Calculated properties

Task: estimate the r2SCAN+rVV10 result for Cs2LiInCl6 [R-3m].
Answer: Cl 3p-band center vs. VBM (occupied states) -1.11 eV

Q: What does r2SCAN+rVV10 shifted to the HSE06 gap give for PbH4Se [Cmcm, no. 63]?
A: The real part of the refractive index for E ∥ a at 589 nm is 3.46, the refractive index n_b at 589 nm is 2.30 and the refractive index n in the crystallographic c direction at λ = 589 nm is 2.57.

Q: What does r2SCAN+rVV10 give for Rb2TlInCl4 [P2/m]?
A: The electron effective mass along [010] is 0.46 m_e, the electron m* (∥ c) is 0.46 m_e and the m_e* (⊥ bc) is 0.64 m_e.

Task: estimate the r2SCAN shifted to the HSE06 gap result for Ba2LaBiO6 [C2/m, no. 12].
Answer: long-wavelength refractive index 2.04, high-frequency dielectric constant 4.14, index of refraction n for 589 nm light 2.09, optical anisotropy Δn in the long-wavelength limit 0.024, birefringence Δn at 589 nm 0.026 and Abbe's number 24

Q: What does r2SCAN give for VMnB4 [I-4m2]?
A: The absolute value of eQV_zz/h at the manganese nucleus is 19.5 MHz and the highest nuclear quadrupole resonance frequency of manganese is 5.77 MHz.

Task: estimate the r2SCAN result for La2Ni4SnAs3 [P-4m2, no. 115].
Answer: ε_2^inter(0.5 eV) 53, ε_2^inter(0.75 eV) 32, ε_2^inter(1 eV) 19, ε_2^inter(1.25 eV) 19, ε_2^inter(1.5 eV) 16 and ε_2^inter(2 eV) 14

Q: What does r2SCAN give for LaAg3Ga3 [P2_1/m, no. 11]?
A: The plasma energy ħω_p is 4.02 eV, the root mean square (RMS) electron velocity on the Fermi surface is 5.79 ×10⁵ m/s, the ρ·λ is 18.8 ×10⁻¹⁶ Ω m², the minimum unscreened plasma frequency is 2.93 eV, the max. plasma freq. is 4.84 eV and the best-axis ρλ is 13.3 ×10⁻¹⁶ Ω m².

Task: estimate the r2SCAN result for Mn2Pd5Pt2 [P-1, no. 2].
Answer: largest sphere-integrated spin magnetisation 4.08 μB

Task: estimate the r2SCAN+U result for Sr2V3O9 [P2_1/c, no. 14].
Answer: mean Bader basin volume V_Bader of Sr 16.8 Å³, mean Bader basin volume V_Bader of V 7.2 Å³ and mean Bader basin volume V_Bader of O 14.4 Å³

Q: What does r2SCAN give for YMgHg2 [Fm-3m]?
A: The calculated band gap E_g is 0.00 eV.

Task: estimate the r2SCAN result for PtSi2 [C2/m, no. 12].
Answer: stiffness coefficient c11 283 GPa, stiffness coefficient c12 109 GPa, stiffness coefficient c13 95.7 GPa, stiffness coefficient c22 253 GPa, stiffness coefficient c23 134 GPa and stiffness coefficient c33 242 GPa

Task: estimate the r2SCAN result for Hf2TiAlN [P4/mmm, no. 123].
Answer: DOS(E_F) 0.29 per eV per atom

Task: estimate the r2SCAN+rVV10 result for C18H48GeSi4 [R3, no. 146].
Answer: Ge 4s orbital occupancy per atom 1.2, Ge 4s-band center vs. VBM (occupied states) -7.09 eV, Ge 4p orbital occupancy per atom 3.1, Ge 4p-band center vs. VBM (occupied states) -0.86 eV, Si 3p orbital occupancy per atom 2.1 and C 2p orbital occupancy per atom 3.5

Task: estimate the HSE06 result for Ca3Ag3Sb2As [P-62m, no. 189].
Answer: calculated electronic band gap E_g with SOC included 0.08 eV

Task: estimate the r2SCAN result for Zr6Ga2C [P2_1/c, no. 14].
Answer: orbital-resolved DOS at E_F for Zr 4d (eV⁻¹ per Zr atom) 0.99, orbital-resolved DOS at E_F for Ga 4s (eV⁻¹ per Ga atom) 0.016, orbital-resolved DOS at E_F for Ga 4p (eV⁻¹ per Ga atom) 0.23 and orbital-resolved DOS at E_F for C 2p (eV⁻¹ per C atom) 0.13

Q: What does r2SCAN+rVV10 give for C3H6F3O3SSe2 [P-1, no. 2]?
A: The mean atoms-in-molecules (AIM) charge on C is 0.42 e, the mean atoms-in-molecules (AIM) charge on H is 0.12 e, the mean atoms-in-molecules (AIM) charge on O is -1.40 e, the mean atoms-in-molecules (AIM) charge on Se is 0.38 e, the mean atoms-in-molecules (AIM) charge on S is 3.51 e and the mean atoms-in-molecules (AIM) charge on F is -0.67 e.

Task: estimate the r2SCAN+rVV10 result for C15H11BrN2O [P-1, no. 2].
Answer: mean Bader basin volume V_Bader of C 10.0 Å³, mean Bader basin volume V_Bader of H 6.0 Å³, mean Bader basin volume V_Bader of O 18.0 Å³, mean Bader basin volume V_Bader of N 14.9 Å³ and mean Bader basin volume V_Bader of Br 34.1 Å³

Q: What does r2SCAN+rVV10 give for Ca6Bi2NS [Fm-3m, no. 225]?
A: The DOS(E_F) is 0.34 per eV per atom.

Q: What does r2SCAN give for Yb2Au3Sn2 [R-3m]?
A: The d_NN(Au–Sn) is 2.78 angstrom and the d_NN(Yb–Au) is 2.98 angstrom.

Task: estimate the r2SCAN result for Ca2Ni2Ag [Immm, no. 71] (remark: metallic, and in good metals electrons carry most of the heat).
Answer: bulk/shear modulus ratio 2.53, speed of sound (longitudinal) 4.46 km/s, v_t 2.27 km/s, mean acoustic wave velocity 2.54 km/s, Debye temperature 281 K and minimum lattice thermal conductivity 0.69 W/mK

Task: estimate the r2SCAN+rVV10 result for C11H12N2O2 [P2_1, no. 4].
Answer: N 2p orbital occupancy per atom 3.7 and N 2p-band center vs. VBM (occupied states) -5.78 eV

Q: What does r2SCAN+rVV10 give for NpH3CPO5 [P-1, no. 2]?
A: The mean atoms-in-molecules (AIM) charge on Np is 2.94 e, the mean atoms-in-molecules (AIM) charge on H is 0.09 e, the mean atoms-in-molecules (AIM) charge on C is -0.80 e, the mean atoms-in-molecules (AIM) charge on P is 3.66 e and the mean atoms-in-molecules (AIM) charge on O is -1.22 e.

Task: estimate the r2SCAN result for Y3CuAl5 [P-62m, no. 189].
Answer: modulus of rigidity 58.3 GPa, Young modulus 142 GPa, negative ratio of transverse to axial strain 0.22, calculated density 4.23 g/cc, bulk modulus B 82.9 GPa and universal anisotropic index 0.60

Q: What does r2SCAN give for Pt12Si5 [P4/n]?
A: The mean atoms-in-molecules (AIM) charge on Pt is -0.64 e and the mean atoms-in-molecules (AIM) charge on Si is 1.53 e.